Computed values

4H-SiC (P63mc) with Ti on 2.78% of the Si sites (1.3×10²¹ cm⁻³), periodic array of neutral dopants, site beside 4 C (quasi-cubic), at the undoped r2SCAN lattice, site symmetry 3m / DFT (r2SCAN) (remark: not checked against measurements; another form is close in energy, and other methods may prefer it) / mean nearest-neighbor distance of Ti: 2.002 Å / shortest nearest-neighbor distance of Ti: 1.995 Å / longest nearest-neighbor distance of Ti: 2.023 Å / displacement of Ti from the lattice site: 0.04 Å / mean nearest-neighbor distance of the replaced atom in the undoped host: 1.885 Å / mean linear lattice strain if the cell were freed: 0.244 %